Simulation summary

SiH3(NMe2) adsorbed on hydroxylated monoclinic ZrO2(001), with 7.5 bridging OH per nm², adsorbed as the whole molecule, 0.93 per square nanometre | r2SCAN+rVV10 (remark: at best metastable, as a reacted form is lower in r2SCAN+rVV10) | shortest H-Zr bond length between adsorbate and surface 2.02 Å | shortest Si-O bond length between adsorbate and surface 1.72 Å | shortest O-H···N hydrogen bond length, from surface H to acceptor N 1.68 Å | largest change in d(Si–H) from the free to the adsorbed molecule 0.221 Å | largest change in d(Si–N) from the free to the adsorbed molecule 0.049 Å | largest change in d(C–N) from the free to the adsorbed molecule 0.013 Å